crystal & symmetry & case & method & remark & result \\
\hline
cubic AsIn$_{4}$P$_{3}$ & P-43m & sulfur atom occupying a phosphorus lattice site (SP), atomically ordered alloy, growth limit most favourable to defect formation, sulfur and phosphorus chemical potentials of -1.04 and -0.33 eV, respectively, measured from the elements & r2SCAN+rVV10 with HSE06 band edges & not checked against measurements & formation energy with Fermi level at valence band top (charge +1) -0.68 eV; formation energy with Fermi level in mid gap -0.11 eV \\
amorphous InGaZnO4 of low density (5.53 g/cm³) & - & O atom (bonded to 1 Ga and 2 Zn; to 1 Ga and 3 Zn without the defect; 2.88 Å from the defect) at an O vacancy (charge +2; the missing O was bonded to 1 Ga and 3 Zn; nearest metals Ga at 2.3 Å, Zn at 2.6 Å, Zn at 3.1 Å, Zn at 3.5 Å and Ga at 3.6 Å) & LAK on r2SCAN geometries & such values missed their lab check; a learned potential made the glass & quadrupole coupling C_Q of ¹⁷O 3.54 MHz \\
lutetium-doped ZrO$_{2}$ in the polar Pca2_1 phase, Lu on 12.5% of cation sites with compensating V_O on 3.12% of O sites & - & relaxed lattice parameters and positions (zero stress), one Zr$_{28}$Lu$_{4}$O$_{62}$ SQS, no configurational averaging & r2SCAN+rVV10 & - & density 6.425 g/cm³; effective polar phonon frequency 264 cm-1 \\
otherwise clean Si(001)-2×1 & - & reaction PH2* → PH* + H* (decomposition of an adsorbed fragment; the group's H moves to a surface Si atom that is two bonds from its site, and its P atom bonds to a surface Si atom that is two bonds from its site) at the two atoms of one dimer (Si-PH2 and Si-H), 2.36 nm² cell & r2SCAN+rVV10 & a bare dimer is flat rather than buckled in some state; its electronic state is in doubt & zero-point correction to the reaction energy 0.00 eV \\